DFT results

polar orthorhombic (Pca21) ZrO2 with Gd on 6.25% of the cation sites and compensating vacancies on 1.56% of the O sites ((111) film at 0% biaxial strain, one quasi-random Zr30Gd2O63 cell, uniform polarization reversal through the tetragonal structure) was studied in r2SCAN+rVV10 (remark: this method missed its lab check; real films switch at far lower fields), where its intrinsic Ec from the steepest slope of the path (forward) equals 7.1 MV/cm and its intrinsic coercive field from the maximum slope of the switching path, backward equals 4.7 MV/cm. Within a mean-field microkinetic model on r2SCAN+rVV10//rev-vdW-DF2 (worse than guessing on published processes), Co deposition on an Co(0001) substrate by thermal ALD with sequential exposures to Co(CO)3(NO) and then HCOOH (doses: 10 Pa for 2 s then 100 Pa for 10 s, with 5 s purges) (remark: this model missed its lab check; the model has no sink for the precursor's carbon, so any that stays limits growth; unlimited, CVD-like growth from an endless supply of gas, with solid CoN (which is unstable to its elements at 300 °C, and so stands for an impure film) favoured) is found to have a net Co GPC at 200 °C of 41 atoms/nm², a net Co GPC at 300 °C of 3400 atoms/nm² and a net Co GPC at 400 °C of 110000 atoms/nm². Within harmonic transition-state theory on rev-vdW-DF2, on Ru(10-15), the step Ru(cyclo-CH2CHCHCHCHCH)(a) → Ru(a) + cyclo-CH2CHCHCHCHCH(a) (remark: this method missed its lab check on barriers; DFT didn't follow the whole path) is found to have a log₁₀ of the forward rate constant kf (s⁻¹) at 200 °C of 1.4, a log₁₀ of the forward rate constant kf (s⁻¹) at 300 °C of 3.4, a log₁₀ of the forward rate constant kf (s⁻¹) at 400 °C of 4.7 and a 300 °C reverse rate constant per site at unit coverages, log10(k/s⁻¹) of 3.3. Ru_C in 3C-carborundum in F-43m, cubic (best-case growth conditions for incorporation, μ_Ru = -0.84 eV and μ_C = -0.11 eV with the elemental standard states as zero) was studied in r2SCAN with HSE06 band edges (remark: not converged with the cell's size; an unsure finite-size correction; not checked against measurements), where its defect formation energy of the +3 charge state for EF at the valence band edge equals 4.60 eV. Within HSE06 on r2SCAN geometries, an O atom (bonded to 3 Ga; 3.17 Å from the defect) at interstitial H (charge -1; as H on metal; nearest metals Zn at 1.7 Å, In at 1.9 Å, Zn at 2.7 Å, In at 2.9 Å and Ga at 3.3 Å) in glassy InGaZnO4 (remark: such values missed their lab check; a learned potential made the glass; usually not the lowest form at this charge; includes a lasting rearrangement of the glass) is found to have a ¹⁷O quadrupolar coupling constant C_Q of 5.05 MHz. Within HSE06, Mg on Si's site next to N on O's site in alpha-quartz SiO2 in P3221 (charge -1, spin 1, about C1 symmetry) is found to have a combined contribution of all magnesium atoms to the net spin magnetisation of 0.00 electrons, a combined contribution of all nitrogen atoms to the net spin magnetisation of 1.82 electrons, a combined contribution of all oxygen atoms to the net spin magnetisation of 0.16 electrons and a combined contribution of all silicon atoms to the net spin magnetisation of 0.03 electrons. Within rev-vdW-DF2, the step HBr* + O* → OH* + Br* on the (110) facet of W (remark: this method missed its lab check; no saddle, as the path falls straight to the products; the top lies below the separated reactants or products) is found to have an energy barrier of the proposed pathway from the isolated adsorbed reactants of -0.10 eV. Within HSE06, interstitial Fe in ZrO2 in P42/nmc is found to have a closest iron–oxygen distance, charge state +6 of 1.76 angstrom, a closest iron–oxygen distance, charge state +5 of 1.83 angstrom, a closest iron–oxygen distance, charge state +3 of 1.86 angstrom, a closest iron–oxygen distance, charge state +2 of 1.97 angstrom, a closest iron–oxygen distance, charge state +1 of 2.10 angstrom and a closest iron–oxygen distance, charge state 0 of 2.07 angstrom. A Cl atom (bonded to H, and to Hf of the surface; donating an H bond to O) of intact adsorbed HCl on hydroxylated monoclinic HfO2(-111) surface (2.3 terminal OH/nm², 2.3 bridging OH/nm²) (surface concentration Γ = 0.76 nm⁻²) was studied in PBEsol ΔSCF on r2SCAN+rVV10 geometries (remark: not checked against measurements; at best metastable, as a reacted form is lower), where its EB(Cl 2p3/2) − EB(Cl 2p3/2, Cl bonded to H in HCl gas) equals -1.94 eV. Within ωB97M-V//ωB97X-D3(BJ), gaseous MoCl5(NH2) (name: amidopentachloromolybdenum) (remark: not checked against measurements) is found to have a vertical IE of 10.53 eV and an adiabatic ionisation potential (AIP) for forming the rearranged cation of 8.46 eV. Within LAK, BaNi2Ge2 in I4/mmm (r2SCAN structure) is found to have an a-axis ρ₀λ figure of merit in the constant-mean-free-path approximation of 10.7 ×10⁻¹⁶ Ω m², a ρλ along the c axis at constant λ of 29.3 ×10⁻¹⁶ Ω m² and a resistivity scaling figure of merit ρλ (constant-λ approximation, from orientation-averaged σ) of 13.6 ×10⁻¹⁶ Ω m². Within ωB97M-V/SMD//B3LYP-D4 with no outer waters, the aqueous half-reaction [RuF3(OH)(H2O)2] + H⁺ + e⁻ ⇌ [RuF3(H2O)3] (remark: this method missed its lab check; the method's mean absolute error on like measurements is 0.49 V) is found to have an E⁰ vs. standard hydrogen electrode of 0.95 V. Within r2SCAN, Cl-segregated Cu(111)/wz-AlN(0001) coincidence interface, Al-terminated (1 solute per 0.72 nm², 13:9 surface unit cell match, twist angle 13.9°, AlN strain -2.2% and -2.2%) (remark: this method missed its lab check; an idealized interface, with no sites tried inside the AlN; the conductor would break within itself first; includes a transfer of charge that parted faces wouldn't have) is found to have a Rice-Wang embrittlement energy per solute atom, signed negative for embrittlers and positive for cohesion enhancers, solute ending up on the AlN fracture surface of -3.46 eV and a change in work of separation per unit area, solute on the AlN fracture surface of -0.77 J/m². Au_Si–V_Si in diamond cubic elemental silicon in Fd-3m, cubic (charge -1, atom: Au with 6 Si at 2.65 to 2.66 Å, part of the defect) was studied in HSE06 ΔSCF on r2SCAN geometries (remark: such values missed their lab check, which had only other elements; the reference defect: the ground state's spin is unsure; one k-point can split like atoms by about 0.3 eV; the frozen core may make Au's shifts too large), where its Au 4f core-level binding energy shift relative to substitutional Au on the Si site in charge state -1 equals 0.53 eV. F solute at the fcc Ir Σ5 (001) twist grain boundary (1 solute atom per 0.74 nm²) was studied in RPBE (remark: only its sign in r2SCAN was checked against measurements), where its change in ideal work of separation per segregant atom, Rice-Wang thermodynamic model, segregant remaining at its as-fractured site (negative if embrittling) equals -2.67 eV. cyclo[CH(SiI)CHCHCHCH] adsorbed on Ru/Si-terminated CsCl-type RuSi(110) was studied in rev-vdW-DF2, where its nearest surface Ru distance from adsorbate Si equals 2.43 angstrom, its shortest bond from adsorbate Si to surface Si equals 2.58 angstrom, its nearest surface Ru distance from adsorbate C equals 2.28 angstrom, its d(I–Si) in the adsorbate equals 2.52 angstrom, its d(Si–C) in the adsorbate equals 1.98 angstrom and its longest carbon-carbon bond length in the adsorbate equals 1.52 angstrom. Within ωB97M-V/SMD//B3LYP-D4 with 12 explicit outer waters, the aqueous equilibrium C10H18N2O8²⁺ ⇌ C10H17N2O8⁺ + H⁺ (ligand, in any protonation state: ethylenediaminetetraacetate) (remark: the method's mean absolute error on like measurements is 1.1 log units) is found to have a pKa value at 25 °C of -1.5 and a standard Gibbs free energy of reaction at 25 °C of -8.5 kJ/mol. N at the Rh(111)‖3C-SiC(111) coincidence interface, SiC being Si-terminated (1 solute per 0.75 nm², 4:3 surface unit cell match, twist angle 30°, SiC strain 0.7% and 0.7%) was studied in RPBE (remark: not checked against measurements; an idealized interface, with no sites tried inside the SiC), where its segregation energy from interstitial solution in bulk rhodium to the energetically most favourable site (negative if bound) equals -0.93 eV. O-deficient site (V_O) with 2 H added, close to the a-Al2O3/a-InGaZnO4 interface (0.2 Å deep in a-InGaZnO4, measured from interface 1) was studied in r2SCAN (remark: one site in one model; a lower structure may be missing; includes a wider rearrangement of the stack; not checked against measurements), where its BE (positive if bound) vs. 2 separate interstitial H 4.7 Å into a-InGaZnO4, EF set at the a-InGaZnO4 CBM equals -1.33 eV. interstitial H near the interface of Si0.5Ge0.5 strained to Si(001) (1.4 Å into Si0.5Ge0.5 from interface 1, bonded to 1 Ge + 1 Si at charge +1 and to 1 Si at charge -1) was studied in TASK (remark: one site in one model; shallow levels aren't counted; its depth differs with its charge), where its preferred charge state in the p-type limit (Fermi level at the Si0.5Ge0.5 VBM) equals 1 e and its stable charge state for the Fermi level at the Si0.5Ge0.5 conduction band minimum equals -1 e. Within LAK on r2SCAN geometries, an O atom (bonded to 1 Ga and 3 Zn; 3.82 Å from the defect) at an O vacancy holding two H (charge +2; as one H on metal and a hydroxyl; the missing O was bonded to 1 In, 1 Ga and 1 Zn; nearest metals Ga at 1.8 Å, Zn at 2.1 Å, In at 2.1 Å, Ga at 3.0 Å and Zn at 3.6 Å) in amorphous In-Ga-Zn oxide (In:Ga:Zn = 2:1:1) (remark: such values missed their lab check; a learned potential made the glass; includes a lasting rearrangement of the glass) is found to have a ¹⁷O quadrupolar coupling constant C_Q of 3.34 MHz. Within r2SCAN+rVV10, one Rh atom on free-standing monolayer 1H-MoTe2 with one Te vacancy in the upper face (remark: not checked against measurements; from below, a trap on the path costs more to leave) is found to have an out-of-plane diffusion barrier across the sheet from the top side, from the landing site of 2.62 eV and an activation energy for passing through the sheet from below, starting from the landing site of 0.40 eV. the reaction [CeCl(H2O)7]²⁺ ⇌ [CeCl(OH)(H2O)6]⁺ + H⁺ in aqueous solution was studied in PBE0-D3(BJ)/SMD//B3LYP-D4 with 12 explicit outer waters (remark: the same calculation in ωB97M-V/SMD missed its lab check; the method's mean absolute error on like measurements is 2.2 log units), where its pKa value at 25 °C equals 8.2. Within r2SCAN+rVV10, an N atom (bonded to 2 C and Si, and to Al of the surface; one of 2 alike) of intact adsorbed SiH2(NEt2)2 on bare alpha-Al2O3 (0001) (surface concentration Γ = 0.73 nm⁻²) (remark: partly dissociated, with a bond stretched by over 18%) is found to have a nitrogen–carbon bond length of 1.48 angstrom, a nitrogen–silicon bond length of 2.04 angstrom, a N–Al(surf) bond length of 1.88 angstrom and a height z (z = 0 at the top heavy atom of the adsorbate-free surface) of 2.3 angstrom. The nearest metal to an H on metal at an O vacancy holding one H (charge +1) in amorphous Ga2O3 was studied in LAK ΔSCF on r2SCAN geometries (remark: not checked against measurements; a learned potential made the glass; without the cell's charged background, about 0.2 eV higher per unit of positive charge; some sites include a lasting rearrangement of the glass), where its average Ga 2p binding energy shift for 12 sites occupied by Ga, with respect to the Ga average in the defect-free film equals 0.19 eV, its lowest Ga 2p binding energy shift among 12 Ga sites with respect to the Ga average in the defect-free film equals -0.30 eV, its ΔBE(Ga 2p) relative to the Ga mean in the defect-free film (max of 12 Ga sites) equals 0.66 eV, its ΔBE(Ga 2p) vs. the defect-free film's Ga mean, avg. of the 5 sites bonded to 3 O + 1 H equals 0.08 eV and its ΔBE(Ga 2p) vs. the defect-free film's Ga mean, avg. of the 7 sites bonded to 4 O + 1 H equals 0.26 eV. Ta(NH)F* → Ta(NH)* + F* on the N-terminated ε-TaN(10-11) surface was studied in optB88-vdW//rev-vdW-DF2 (remark: this method puts whole depositions too far uphill), where its reaction energy E_rxn, non-interacting separate adsorbates equals 0.30 eV. a single Ne atom on a pristine freestanding 1H-TaS2 monolayer was studied in optB86b-vdW on rev-vdW-DF2 geometries (remark: r2SCAN+rVV10 missed its lab check on the few such cases measured), where its ΔE_ads in the physisorption well (negative when bound) equals -0.063 eV and its energy change from the free gas to the well inside the opening equals 5.33 eV. Within r2SCAN, aluminum interstitial in amorphous TaB2 (relaxation started from the biggest holes in the network, averaged over sites) (remark: not checked against measurements; a learned potential made the glass; the glass settled further at some sites) is found to have a formation energy with μ_Al = E(bulk Al) of 0.51 eV. Within rev-vdW-DF2, the dissociation of adsorbed Al(CH3)I2 into adsorbed Al(CH3)I and I on the Al/Sc-terminated Al3Sc(111) surface is found to have a transition-state Al–I bond length for the bond being broken of 3.43 angstrom, a magnitude of the TS imaginary frequency with the slab atoms held fixed of 62 1/cm, a net Bader charge of the adsorbate at the transition state of -1.04 e and a ZPE correction to Ea,fwd of -0.01 eV. aqueous [WF7(OH)]²⁻ (dodecahedral, singlet) was studied in ωB97M-V/SMD//B3LYP-D4 with 12 explicit outer waters, where its total intrinsic atomic orbital (IAO) charge on the outer waters equals -0.27 e. F_O–V_La in hexagonal lanthanum sesquioxide in P-3m1, trigonal (most stable configuration of each charge state) was studied in HSE06 (remark: the supercell may bias an open shell's anisotropy; a charge isn't stable at this strain; not checked against measurements), where its defect level E(-2/-3) − Ev, (001) biaxial strain of +2% equals 5.084 eV. Within HSE06-D3(BJ)//r2SCAN+rVV10, the etch step (*Ge)2(*GeH)GeH + HF(g) → (*Ge)2GeHF + *GeH2 (HF breaking the Ge-Ge dimer bond) on (2×1)-reconstructed Ge(100) surface with each dimer atom capped by a single H (lateral cell size: 1.28 nm²) (remark: its k-points omit Γ, so the gap may be too wide) is found to have a theoretical initial thin-slab band gap including surface states of 1.74 eV, a pre-reaction highest occupied energy level of the slab with respect to vacuum of -5.11 eV, an E_LUMO − E_vac of the slab before reaction of -3.37 eV, a theoretical gap between the highest occupied and lowest unoccupied levels of the thin slab at the TS, including surface states of 1.57 eV and a theoretical band gap of the thin slab with adsorbed products, including surface states of 1.85 eV.